First-principles data

According to r²SCAN+rVV10//rev-vdW-DF2, the Langmuir–Hinshelwood step AlH$_3$Cl* + MoOCl$_2$* → MoHOCl$_2$* + AlH$_2$Cl* on Mo(110) (remark: this method puts whole depositions too far uphill; a bond is so stretched that an adsorbate may be little more than its pieces; a pose with a barely broken bond is lower) has a reaction energy with each species adsorbed separately of -0.47 eV. According to RPBE//rev-vdW-DF2, the reaction Ru(tmm)* → Ru* + tmm* on Ru(0001) (tmm: trimethylenemethane) (remark: this method puts whole depositions too far uphill) has a reaction energy with each species adsorbed separately of -0.44 eV.